In3GaSe3S, isolated sheet, strained +1.5% along both in-plane axes; PET-MAD-S 1.6 (machine-learned potential); energy relative to the unstrained structure 3.503 meV/atom; average in-plane stress (tensile positive) 1.084 N/m
Sr2NbTiO6 (space group P4/mmm), +1.5% (110) biaxial strain; PET-OMAD-S (machine-learned potential); energy relative to the unstrained structure 5.621 meV/atom; mean in-plane stress (negative in compression) 4.700 GPa
MgSnSiO5 (space group Amm2), +0.8% uniaxial strain along [001]; PET-MAD-S 1.6 (machine-learned potential); energy relative to the unstrained structure 0.459 meV/atom; uniaxial stress (tension positive) 1.683 GPa
TiSnS4 (space group Imma), shear strain of +1.8% between the [010] and [001] directions; MACE-MPA-0 (machine-learned potential); energy relative to the unstrained structure 0.615 meV/atom; shear component of the stress tensor 0.494 GPa
α-B6O, +1.6% strain along the [1-100] axis, no transverse cell relaxation; r²SCAN+rVV10; energy relative to the unstrained structure 3.369 meV/atom; uniaxial stress (tension positive) 9.591 GPa
beta-GaSe (space group P63/mmc), +2.4% biaxial strain in the (0001) plane; r²SCAN+D3(BJ); energy relative to the unstrained structure 9.951 meV/atom; mean in-plane stress (negative in compression) 2.753 GPa
InGa4P3As2 (space group R3m), +2% (10-10) biaxial strain; GFN1-xTB (tight binding); energy relative to the unstrained structure 7.128 meV/atom; mean in-plane stress (negative in compression) 2.381 GPa
BaSrHfTiO6 (space group Pmmm), -0.5% (001) biaxial strain; GGA-PBE; energy relative to the unstrained structure 0.811 meV/atom; mean in-plane stress (negative in compression) -1.689 GPa
MgCdTe2 (space group P3m1), uniaxial [11-20] strain of +1.5%; DFT-LDA; energy relative to the unstrained structure 0.807 meV/atom; uniaxial stress (tension positive) 0.545 GPa
Cd4SSe2Te (space group Pm), biaxially strained by +2% in the (001) plane, cell otherwise fixed; DFT-LDA; energy relative to the unstrained structure 8.187 meV/atom; mean in-plane stress (negative in compression) 2.228 GPa
YAlO3 (space group R-3c), biaxially strained by +1% in the (0001) plane, cell otherwise fixed; GGA-PBEsol; energy relative to the unstrained structure 3.086 meV/atom; mean in-plane stress (negative in compression) 5.251 GPa
Hf2ZrS6, isolated sheet, strained +0.75% along both in-plane axes; PET-MAD-S 1.6 (machine-learned potential); energy relative to the unstrained structure 1.198 meV/atom; average in-plane stress (tensile positive) 0.647 N/m
Pb2ZrTiO6 (space group Pmm2), +1.5% (010) biaxial strain; GGA-PBE; energy relative to the unstrained structure 2.312 meV/atom; mean in-plane stress (negative in compression) 1.867 GPa
Cu2InAlTe4 (space group I-4), uniaxial [110] strain of +2.4%; r²SCANh (remark: doubtful: it includes the strain energy of another functional's geometry); energy relative to the unstrained structure 1.405 meV/atom
InBr (space group Cmcm), uniaxial [100] strain of -2%; rev-vdW-DF2; energy relative to the unstrained structure 0.582 meV/atom; uniaxial stress (tension positive) -0.266 GPa
ZrTiSi2 (space group Pmc2_1), -1.2% (001) biaxial strain; SevenNet-l3i5 (machine-learned potential); energy relative to the unstrained structure 3.411 meV/atom; mean in-plane stress (negative in compression) -2.794 GPa
W2MoO9 (space group Cmmm), shear strain of +1.5% between the [001] and [010] directions; PET-MAD-S 1.6 (machine-learned potential); energy relative to the unstrained structure 0.641 meV/atom; shear component of the stress tensor 0.907 GPa
WMoO6 (space group Amm2), -2% (001) biaxial strain; r²SCAN; energy relative to the unstrained structure 10.10 meV/atom; mean in-plane stress (negative in compression) -5.751 GPa
4H-SiC (space group P63mc), +0.5% uniaxial strain along [0001]; Vashishta (force field); energy relative to the unstrained structure 0.296 meV/atom; uniaxial stress (tension positive) 1.863 GPa
SnPtSe4, isolated sheet, +1.2% in-plane uniaxial strain perpendicular to the shortest lattice vector; GGA-PBE; energy relative to the unstrained structure 1.203 meV/atom; σ2D (uniaxial, tensile positive) 0.770 N/m
GeSiO4 (space group P6_3), uniaxial [0001] strain of +1.5%; rigid-ion Morse (force field) (remark: doubtful); energy relative to the unstrained structure 2.120 meV/atom; uniaxial stress (tension positive) 2.419 GPa
Mg2Zn3O5 (space group R3m), -2.4% (0001) biaxial strain; PET-OMat-S (machine-learned potential); energy relative to the unstrained structure 10.91 meV/atom; mean in-plane stress (negative in compression) -6.028 GPa
ZrW3Si4 (space group Pmm2), +1% strain along the [010] axis, no transverse cell relaxation; PET-OMAD-S (machine-learned potential); energy relative to the unstrained structure 1.781 meV/atom; uniaxial stress (tension positive) 3.272 GPa
MoSb2 (space group Pnnm), -1.6% biaxial strain in the (001) plane; PET-OMat-S (machine-learned potential); energy relative to the unstrained structure 5.130 meV/atom; mean in-plane stress (negative in compression) -1.858 GPa
Mo4AlC3 (space group P6_3/mmc), uniaxial [11-20] strain of +3%; PET-OMAD-S (machine-learned potential); energy relative to the unstrained structure 7.200 meV/atom; uniaxial stress (tension positive) 6.554 GPa
InTaAs2Cl2 (space group Pm), biaxially strained by +1.6% in the (001) plane, cell otherwise fixed; optB88-vdW; energy relative to the unstrained structure 2.310 meV/atom; mean in-plane stress (negative in compression) 0.781 GPa
Sr2TiSnO6 (space group I4/m), +1.6% strain along the [001] axis, no transverse cell relaxation; CHGNet 0.3.0+D3(BJ) (machine-learned potential); energy relative to the unstrained structure 2.695 meV/atom; uniaxial stress (tension positive) 4.119 GPa
MgZnHf2O6 (space group R3), +1% biaxial strain in the (11-20) plane; r²SCAN; energy relative to the unstrained structure 2.079 meV/atom; mean in-plane stress (negative in compression) 3.095 GPa
W3S5Se (space group Cm), biaxially strained by +3% in the (001) plane, cell otherwise fixed; PBE+D3(BJ); energy relative to the unstrained structure 27.70 meV/atom; mean in-plane stress (negative in compression) 7.811 GPa
Ba2HfS4 (space group I4/mmm), +0.75% (100) biaxial strain; GGA-PBE; energy relative to the unstrained structure 1.260 meV/atom; mean in-plane stress (negative in compression) 0.952 GPa
Sr2HgB2O6 (space group R-3m), biaxially strained by -3% in the (0001) plane, cell otherwise fixed; r²SCAN; energy relative to the unstrained structure 25.01 meV/atom; mean in-plane stress (negative in compression) -10.44 GPa
LaRu2Ge2 (space group I4/mmm), +2% (110) biaxial strain; MACE-MPA-0 (machine-learned potential); energy relative to the unstrained structure 11.18 meV/atom; mean in-plane stress (negative in compression) 4.470 GPa